First-principles data

[RPBE] single H atom adsorbed on Ru(0001) (remark: the same calculation in r2SCAN+rVV10 missed its lab check on barriers): hopping diffusion barrier E_hop along the lowest-barrier direction = 0.135 eV
[r2SCAN+rVV10] single Ru adatom on the Cu(111) surface alloy with 25 at.% W in the outermost layer (remark: not checked against measurements; the adatom is metastable, as it's lower once it enters or rearranges the surface; it may sink or react before it hops; the added element's arrangement is assumed): hopping diffusion barrier E_hop along the lowest-barrier direction = 0.670 eV, surface exchange barrier = 0.677 eV
[r2SCAN+rVV10] single H atom adsorbed on Mo(110) (remark: this method missed its lab check on barriers): hopping diffusion barrier E_hop along the lowest-barrier direction = 0.102 eV, activation energy for surface diffusion by hopping, second-lowest-barrier direction = 0.190 eV
[r2SCAN+rVV10] single Ru adatom on the Ta(110) surface alloy with 25 at.% Ti in the outermost layer (remark: not checked against measurements; the slab's magnetism may be an artefact; the added element's arrangement is assumed): hopping diffusion barrier E_hop along the lowest-barrier direction = 0.792 eV
[r2SCAN+rVV10] single Cu adatom on the W(110) surface alloy with 25 at.% Pt in the outermost layer (remark: not checked against measurements; the added element's arrangement is assumed): hopping diffusion barrier E_hop along the lowest-barrier direction = 0.401 eV, surface exchange barrier = 0.678 eV
[DFT (PBEsol)] a single H adatom on Rh(111) (remark: the same calculation in r2SCAN+rVV10 missed its lab check on barriers): hopping diffusion barrier E_hop along the lowest-barrier direction = 0.121 eV
[r2SCAN+rVV10] a single Mo adatom on one layer of pseudomorphic Cu on Ir(111) (remark: not checked against measurements; the adatom is metastable, as it's lower once it enters or rearranges the surface; it may sink or react before it hops; it's partly embedded in the top layer; the added element's arrangement is assumed): hopping diffusion barrier E_hop along the lowest-barrier direction = 0.786 eV, surface exchange barrier = 0.216 eV